r²SCAN+rVV10//rev-vdW-DF2 gives the dissociation step *CHC → *CH + *C on the (111) facet of Pt (remark: the same calculation in rev-vdW-DF2 missed its lab check) an activation energy (Ea) relative to the adsorbed reactant state of 0.57 eV. DD-PBE0 on HSE06 geometries gives a defect pair of a Fe interstitial defect and Ga on a lattice site (Feᵢ–Ga(Si)) in elemental silicon (charge +1, spin 2, about Cs symmetry, nucleus: Si with 4 Si at 2.36 to 2.42 Å and 1 Fe at 2.72 Å, 2.72 Å from the atom with the most spin) (remark: the isotropic part lacks core polarization) an isotropic HFCC of ²⁹Si of -5.03 MHz and a ²⁹Si anisotropic hyperfine parameter b (with A∥ = a + 2b) of -1.47 MHz. a collision-limit estimate on r²SCAN-D4//PBE0-D3(BJ) with Lindemann falloff gives the gas-phase reaction SiH3Br → SiH3 + Br (remark: not checked against measurements) a log10(k_max / s⁻¹) at 300 °C in 100 Pa N₂, with k_max an upper bound on the rate constant of -20.0. HSE06 gives amorphous indium zinc oxide (In:Zn = 1:3 in atomic ratio) with interstitial oxygen (at a site where it rests at charge 0 as a peroxide ion, with O bonded to Zn at 2.08 Å, In at 2.27 Å, and O bonded to Zn at 2.02 Å, Zn at 2.02 Å, Zn at 2.05 Å) (remark: a learned potential made the glass; not checked against measurements, and a related check on crystals missed; a single hole may be bound too weakly; one site in one model; includes a lasting rearrangement of the glass) an Ec − ε(0/-1) of 0.08 eV, an Ec − ε(-1/-2) of 1.15 eV, an ε(0/-1) − Ev of 1.85 eV and an ε(-1/-2) − Ev of 0.79 eV. r²SCAN+rVV10 gives the reaction HfCl4 → HfCl3* + Cl* at a full inhibitor layer of acetic acid (bound by AcOH + OH* → C2H3O2* + H2O; 5.7 per nm²), less one molecule per cell, on wurtzite-structure (B4) CoO(0001) with 5.7 bridging OH per nm², standing in for the native oxide of cobalt (1.40 nm² periodic slab model) (remark: not checked against measurements; other bonds change too) a reaction energy with the products still adsorbed, referenced to the separated reactants of -1.88 eV. PBE0-D3(BJ)/SMD//B3LYP-D4 gives the rupture of the Si–N linkage upon NH₂O⁻ attack on Si(NHSiH₃)₂F–NHSiH₃ (a molecular model of silicon nitride) in aqueous media (with 3 extra explicit water molecules and 1 M etchant, via an associative route) (remark: this method missed its lab check; ωB97M-V's Si-N barriers are far below those from measured etch rates) an activation free energy at 25 °C (largest rise from the reactants or any earlier minimum) of 57.4 kJ mol⁻¹ and a base-10 logarithm of the per-bond Eyring rate in s⁻¹ at 25 °C and an etchant concentration of 1 mol L⁻¹ of 2.7. HSE06 predicts that an N dangling bond (backed by three Ga) with O in place of the N near the interface of Al2SiO5 on GaN(0001) (Al₂SiO₅/GaN interface 2, nitrogen-polar (0001̄) orientation of the GaN, 1.2 Å into the GaN) (remark: one site in one model) has a net spin magnetic moment in charge state +2 of 0.00 Bohr magnetons, a distance from the O atom to its nearest bonded neighbor, Ga, in the +2 charge state of 1.874 angstrom and a Q(O) from IAO analysis, charge state +2 of -0.73 e. HSE06 gives vacant O site near the boundary between non-crystalline HfO₂ and non-crystalline Al₂O₃ (1.9 Å into the amorphous HfO2 from interface 1, total charge 0, reaction: the O vacancy + H2 → 2 H on its cations) (remark: one path at one site in one model; not checked against measurements) a forward activation energy of 0.11 eV, an ETS − EFS of 1.38 eV and a reaction energy (negative = exothermic) of -1.27 eV. r²SCAN+rVV10 predicts that wurtzite Al0.75Sc0.25N with La on 16.7% of the cation sites ((0001) film at -2% biaxial strain, one quasi-random Al28Sc12La8N48 cell, lowest unconstrained path found for polarization reversal in 48 formula units) has a V/N_cation at the transition state of 25.39 Å^3, a ratio of lattice constants c/a at the transition state of 1.637 and a theoretical band gap Eg (at the transition state) of 2.57 eV. r²SCAN+rVV10//rev-vdW-DF2 gives the reaction AlCl* → Al* + Cl* on Al/Ir-terminated IrAl(110) (remark: the same calculation in rev-vdW-DF2 missed its lab check) an activation energy (Ea) relative to the adsorbed reactant state of 1.27 eV and an energy of the activated complex relative to the reactant in the gas phase of -2.66 eV. r²SCAN gives a Zn atom (bonded to 4 O; 3.59 Å from the defect) at an O vacancy (charge +2; the missing O was bonded to 3 In; nearest metals In at 2.3 Å, In at 2.5 Å, In at 2.7 Å, In at 3.2 Å and Ga at 3.5 Å) in amorphous InGaZnO4 (cooled at 270 K/ps) (remark: not checked against measurements; a learned potential made the glass; without the cell's charged background, about 0.2 eV higher per unit of positive charge; with the core hole its sign may differ) a Zn 1s binding energy shift in the initial-state approximation, relative to the Zn mean in the pristine film of -0.56 eV and an initial-state contribution to the Zn 1s binding energy shift, referenced to the same atom with no defect present of 0.06 eV. r²SCAN+rVV10 gives the removal of one surface atom as TiF4(g) on rearranged form of fluorinated rutile TiO2(110), with terminal F and bridging F, after replacing 0.9 O per nm² by 2 F each (in-plane supercell area: 1.15 nm2) (remark: not checked against measurements; an upper bound; sensitive to the slab's thickness) a lowest removal energy found among the sites, with any ligands supplied by the surface of 2.94 eV. rev-vdW-DF2 gives NH₃* on Co(0001) a closest N(ads)–Co(surf) contact of 2.08 angstrom and an intra-adsorbate N–H bond length of 1.02 angstrom. HSE06 gives defect complex V_O + 2 H near the heterointerface of an amorphous Al₂O₃ film on amorphous InGaZn₄O₇ (0.2 Å into the a-Al₂O₃ from interface 1) (remark: one site in one model; its depth differs with its charge) a net spin magnetic moment in charge state +2 of 0.00 Bohr magnetons. B2GP-PLYP-D3(BJ)//ωB97X-D3(BJ) gives the gas-phase dissociative ionization e⁻ + GaH2(OEt) → GaH(OEt) + H⁺ + 2 e⁻ (remark: not checked against measurements) a reaction threshold energy from thermochemistry at 0 K of 16.88 eV. transition-state theory on rev-vdW-DF2//r²SCAN+rVV10 predicts that the reaction [C5H7O2]* + HfCp2Me2 → Me* + [C5H7O2]Hf(C5H5)2Me (HfCp2Me2 = bis(cyclopentadienyl)dimethylhafnium) at a full inhibitor layer of acetylacetone (enol) (bound by Hacac + NH2* → C5H7O2* + NH3; 3.4 per nm²), less one molecule per cell, on a-Si₃N₄ surface bearing 4.3 NH₂ groups and 4.3 NH groups per nm² (1.16 nm² supercell, gas pressure 10 Pa) (remark: not checked against measurements; from a constrained structure, not a true saddle; its edge-sharing tetrahedra may be unusually reactive; one patch of a glass that a learned potential made; the final products' energy is unknown; the slab has a lower form; with estimated vibrations) has a log10(r_net / s⁻¹) per site at 150 °C, competing reactions neglected of -47.3, a log10(r_net / s⁻¹) per site at 250 °C, competing reactions neglected of -38.8 and a log10(r_net / s⁻¹) per site at 350 °C, competing reactions neglected of -33.1.